Q: What does r2SCAN+rVV10 give for a freestanding ZrO$_2$ membrane with (101) faces and 8 cation layers, derived from the polar oIII polymorph (Pca2_1) (polarization along c, per 37 Å² cell: 3 H$_2$O on each side, 1 H⁺ removed from the positive side and added to the negative side) (remark: not checked against measurements; the bare film is only metastable)?
A: The reaction energy per cell of the bare film taking up H$_2$O (negative when exothermic) is -10.409 eV.

Task: estimate the r2SCAN+rVV10 result for a freestanding Hf$_{0.5}$Zr$_{0.5}$O$_2$ membrane with (100) faces and 6 cation layers, derived from the polar oIII polymorph (Pca2_1) (c-axis polarization, plane-by-plane Hf/Zr alternation, top and bottom each with 1 NH in place of O per 26 Å² cell) (remark: not checked against measurements; the bare film is only metastable).
Answer: reaction energy relative to the bare film per O replaced by NH, with NH$_3$ consumed and H$_2$O released (negative if favorable) 1.053 eV